CsCuTiF7 (space group No. 63); r2SCAN+U; enthalpy of formation: -3.01 eV/atom
KF2 (space group P4/mmm); DFT-PBE; enthalpy of formation: -1.85 eV/atom
KSc2InS4 (space group No. 166); r2SCAN+rVV10; enthalpy of formation: -1.78 eV/atom
Tl2MoSiF6 (space group No. 225); r2SCAN+U; enthalpy of formation: -2.23 eV/atom
ZrBr3 (space group No. 12); optB86b-vdW; enthalpy of formation: -1.38 eV/atom; vs measured: ZrBr3 (hexagonal, P63/mcm): formation enthalpy = -636 kJ/mol (298 K)
BiCl3 (space group No. 14); r2SCAN+D4; enthalpy of formation: -1.20 eV/atom; vs measured: BiCl3 (phase not stated): formation enthalpy = -379.1 kJ/mol, or -0.9823 eV/atom (298 K)
CaPtO2 (space group No. 12); DFT-HSE06; enthalpy of formation: -1.71 eV/atom
CdMnV2O6 (space group No. 12); r2SCAN+U; enthalpy of formation: -2.18 eV/atom
cubic antiperovskite Ca3GeO (space group No. 221); DFT-PBE; enthalpy of formation: -1.56 eV/atom
TlTaCl6 (space group No. 216); DFT-PBE; enthalpy of formation: -1.35 eV/atom
CaLu2HfO6 (space group No. 146); DFT-r2SCAN; enthalpy of formation: -3.71 eV/atom
ThRhGe (space group No. 187); DFT-r2SCAN; enthalpy of formation: -0.97 eV/atom
BiVO4 (space group No. 11); DFT-r2SCAN; enthalpy of formation: -2.10 eV/atom
MgCu2-type YPt2; DFT-r2SCAN; enthalpy of formation: -1.17 eV/atom
SbSI (space group No. 19); DFT-r2SCAN; enthalpy of formation: -0.31 eV/atom; vs measured: SbSI (phase not stated): formation enthalpy = -25.4 kcal/mol (vapour pressure measurement)
MnOF (space group No. 92); DFT-HSE06; enthalpy of formation: -2.27 eV/atom
BaCdSi (space group P63/mmc); DFT-r2SCAN; enthalpy of formation: -0.44 eV/atom
Ta2FeB2 (space group No. 127); DFT-PBE; enthalpy of formation: -0.69 eV/atom
LaPrN2 (space group No. 156); DFT-r2SCAN; enthalpy of formation: -1.49 eV/atom
SrCa2F6 (space group No. 164); r2SCAN0; enthalpy of formation: -4.32 eV/atom
SrReF6 (space group Fm-3m); DFT-r2SCAN; enthalpy of formation: -3.06 eV/atom
TiZn3Ga2 (space group No. 129); DFT-r2SCAN; enthalpy of formation: -0.24 eV/atom
Si2O3Br2 (space group P-4); DFT-r2SCAN; enthalpy of formation: -2.23 eV/atom
Fe2Ga2S5 (space group P-3m1); r2SCAN+rVV10; enthalpy of formation: -0.65 eV/atom